DFT results

- HfPtSe$_4$, nanosheet: DFT (r2SCAN) ionization energy 5.8 eV
- Sn$_3$S$_4$Se$_2$, nanosheet: DFT (PBEsol) (remark: doubtful) ionization energy 6.1 eV
- CrAlBr6, sheet, on the lattice of CrFeBr6: DFT (PBEsol) ionization energy 6.4 eV
- InGaS$_2$, nanosheet, using the InGaSe$_2$ cell parameters: DFT (PBEsol) (remark: doubtful) ionization energy 6.2 eV
- BiSb$_3$Se$_6$, nanosheet: DFT (PBE) ionization energy 5.6 eV
- Ge$_2$SSe, nanosheet, uniaxial strain ε$_{xx}$ = +1%, x ∥ shortest lattice vector: rev-vdW-DF2 ionization energy 4.6 eV
- W$_3$Se$_5$S, nanosheet: DFT (PBEsol) (remark: doubtful) ionization energy 5.1 eV
- ZrTe$_2$O$_8$, nanosheet, using the ZrMo$_2$O$_8$ cell parameters: RPBE ionization energy 8.4 eV
- MoSe$_2$, nanosheet, biaxial in-plane strain ε = -2%: HSE06@PBE ionization energy 5.4 eV
- BiSb3S6, sheet: DFT (PBE) (remark: doubtful) ionization energy 6.0 eV
- NbReS$_4$, nanosheet: DFT (r2SCAN) ionization energy 6.0 eV
- Bi$_2$SeTe$_2$, nanosheet: DFT (PBE) ionization energy 5.5 eV
- AuBr, nanosheet, uniaxial strain of +6% in the sheet plane, transverse to the shortest primitive vector, no Poisson relaxation: TPSS ionization energy 5.4 eV
- LiCuBr$_2$, nanosheet, +0.5% in-plane uniaxial strain perpendicular to the shortest lattice vector: DFT (LDA) (remark: doubtful: the reference from which the result counts may be unsound) ionization energy 5.7 eV
- Al2SeS, sheet: HSEsol ionization energy 6.6 eV
- GaS, nanosheet, uniaxial strain of +1.5% in the sheet plane, transverse to the shortest primitive vector, no Poisson relaxation: DFT (PBE) ionization energy 6.1 eV
- MoS2, sheet: DFT (r2SCAN) ionization energy 6.1 eV
- SnGeSeTe, nanosheet, uniaxial strain ε$_{xx}$ = -0.8%, x ∥ shortest lattice vector: rev-vdW-DF2 (remark: doubtful) ionization energy 4.1 eV
- CdSn$_5$O$_6$, nanosheet: DFT (PBEsol) (remark: doubtful) ionization energy 4.8 eV
- Bi3AsSe6, sheet, +4.8% uniaxial strain along a shortest lattice vector, other dimensions held: PBE0@PBE (remark: doubtful) ionization energy 6.7 eV
- Mg$_2$IBr$_3$, nanosheet: DFT (r2SCAN) (remark: doubtful) ionization energy 7.0 eV
- Sn3V2O8, sheet, +3.6% biaxial strain in its plane: HSEsol ionization energy 6.4 eV
- Bi$_2$Te$_3$, nanosheet: DFT (PBE) ionization energy 5.4 eV
- AgBiCl$_4$, nanosheet, uniaxial strain ε$_{xx}$ = +4%, x ∥ shortest lattice vector: HSE06@PBE ionization energy 7.5 eV